NiBi (Cmcm) | DFT-r2SCAN | rigidity modulus: 31.5 GPa | Young's modulus (Y): 85.3 GPa | Poisson coefficient: 0.35 | density: 11.9 g/cm3 | bulk modulus (K): 96.8 GPa | A^U: 0.68
L21 FeRu₂Si | DFT-r2SCAN | rigidity modulus: 137 GPa | Young's modulus (Y): 352 GPa | Poisson coefficient: 0.28 | density: 9.38 g/cm3 | bulk modulus (K): 270 GPa | A^U: 0.01
FePdSe₄ (C2/m) | r2SCAN+rVV10 | rigidity modulus: 24.0 GPa | Young's modulus (Y): 62.6 GPa | Poisson coefficient: 0.30 | density: 6.72 g/cm3 | bulk modulus (K): 47.3 GPa | A^U: 2.8
cubic F₆Rb₂Ti | DFT-r2SCAN | rigidity modulus: 8.0 GPa | Young's modulus (Y): 21.1 GPa | Poisson coefficient: 0.32 | density: 3.51 g/cm3 | bulk modulus (K): 19.4 GPa | A^U: 0.03; vs lab value: F6Rb2Ti (P-3m1): density = 3.6 g/cm³